Simulation summary

Formula & Space group & Theory & Mean distance from Sr to its 15 nearest neighbours [Å] \\
\hline
Sr₂CaPdAl₃Ge₂ & #38 & r²SCAN & 3.406 \\